Calculated properties

We ran transition-state theory on r2SCAN+rVV10 on the reaction W(CO)6 → W(CO)5* + CO* at a full inhibitor layer of aniline (bound by aniline → C6H6N* + ½ H2; 4.5 per nm²) on clean (100) surface of TiN (1.78 nm² cell, gas at 10 Pa) (remark: not checked against measurements; an unconfirmed saddle; its electronic state is in doubt; with estimated vibrations) and found that its Arrhenius activation energy of the reaction from the adsorbed state (250 °C) is 2.32 eV, its log10 of the rate constant of the reaction from the adsorbed state in s⁻¹ (250 °C) is -11.5 and its log10 of the forward rate per site in s⁻¹, ignoring the reverse reaction (250 °C) is -21.9.

We ran transition-state theory on r2SCAN+rVV10 on the reaction Ru(tmm)(CO)3 → Ru(tmm)(CO)2* + CO* (Ru(tmm)(CO)3 = tricarbonyl(trimethylenemethane)ruthenium) at a full inhibitor layer of aniline (bound by aniline → C6H6N* + ½ H2; 2.7 per nm²) on bare W(110) (1.48 nm² cell, gas at 10 Pa) (remark: not checked against measurements; with estimated vibrations) and found that its Arrhenius activation energy of the reaction from the adsorbed state (250 °C) is 0.09 eV, its log10 of the prefactor of the reaction from the adsorbed state in s⁻¹ (250 °C) is 10.4, its log10 of the rate constant of the reaction from the adsorbed state in s⁻¹ (250 °C) is 9.6, its log10 of the reverse rate constant in s⁻¹ (250 °C) is 4.2 and its log10 of the forward rate per site in s⁻¹, ignoring the reverse reaction (250 °C) is 2.1.

We ran transition-state theory on r2SCAN+rVV10 on the reaction O-H* + RuCpEt(CO)2 → O-RuEt(CO)2* + CpH (RuCpEt(CO)2 = dicarbonyl(cyclopentadienyl)(ethyl)ruthenium) at a full inhibitor layer of bis(dimethylamino)dimethylsilane (bound by SiMe2(NMe2)2 + H* → SiC4H12N* + C2H7N; 2.1 per nm²) on amorphous SiO₂ surface bearing 4.1 OH groups per nm² (1.45 nm² cell, gas at 10 Pa) (remark: not checked against measurements; an unconfirmed saddle; one patch of a glass that a learned potential made; the slab has a lower form; with estimated vibrations) and found that its Arrhenius activation energy of the reaction from the adsorbed state (250 °C) is 2.22 eV, its log10 of the prefactor of the reaction from the adsorbed state in s⁻¹ (250 °C) is 12.0, its log10 of the rate constant of the reaction from the adsorbed state in s⁻¹ (250 °C) is -9.4, its log10 of the reverse rate constant in s⁻¹ (250 °C) is 12.3 and its log10 of the reaction probability per collision (250 °C) is -20.9.

When the reaction [C7H7N]H* + Hf(NMe2)4 → [C7H7N]Hf(NMe2)3* + HNMe2 (Hf(NMe2)4 = tetrakis(dimethylamido)hafnium) at a full inhibitor layer of p-toluidine (bound by toluidine + OH* → C7H8N* + H2O; 4.2 per nm²), less one molecule per cell, on amorphous HfO₂ surface bearing 6.7 OH groups per nm² (1.19 nm² cell, gas at 10 Pa) is calculated with transition-state theory on HSE06-D3(BJ)//r2SCAN+rVV10 (remark: not checked against measurements; an unconfirmed saddle; one patch of a glass that a learned potential made; other bonds change too; with estimated vibrations), the Arrhenius activation energy of the reaction from the adsorbed state (250 °C) is 2.22 eV, the log10 of the rate constant of the reaction from the adsorbed state in s⁻¹ (250 °C) is -12.3, the log10 of the reverse rate constant in s⁻¹ (250 °C) is 8.8 and the log10 of the reaction probability per collision (250 °C) is -23.7.